First-principles data

Within DFT-LDA, NbMoS4 in Cm, monoclinic (remark: doubtful) is found to have a N(E) within ~0.4 eV of EF of 0.436 states/eV per atom. Within DFT (PBE), EuCd2Sb2 in P-3m1, trigonal is found to have a N(E) within ~0.4 eV of EF of 0.578 states/eV per atom, an electron spin polarization in an energy window around EF of 76.30 % and a maximum local spin moment of 6.619 μB. Within DFT (PBEsol), TiMo2RuC2 in Imm2, orthorhombic is found to have a N(E) within ~0.4 eV of EF of 0.547 states/eV per atom. TaMo in Pm-3m (1 + 1 superlattice) was studied in SCAN, where its N(E) within ~0.4 eV of EF equals 0.632 states/eV per atom, its ħω_p (directional average) equals 8.273 eV and its direction-averaged ρλ equals 6.731 10⁻¹⁶ Ω m². Within AM05, HfTiNb2C2N2 in P3m1 (2 + 2 superlattice) is found to have a N(E) within ~0.4 eV of EF of 0.260 states/eV per atom. TiNbCo2Pt2Al2 in Pmmm, orthorhombic (2/2 superlattice) was studied in DFT (PBEsol) (remark: doubtful: the average over energy may be far from the value at the Fermi level itself, and can even change the other way), where its N(E) within ~0.4 eV of EF equals 0.977 states/eV per atom. Within DFT (PBE), NiPd in P4/nmm (4 + 4 superlattice) is found to have a N(E) within ~0.4 eV of EF of 1.543 states/eV per atom, an electron spin polarization in an energy window around EF of -47.98 % and a maximum local spin moment of 0.747 μB. Within DFT (PBEsol), Nb3Hg in Pm-3n, cubic is found to have a N(E) within ~0.4 eV of EF of 1.278 states/eV per atom.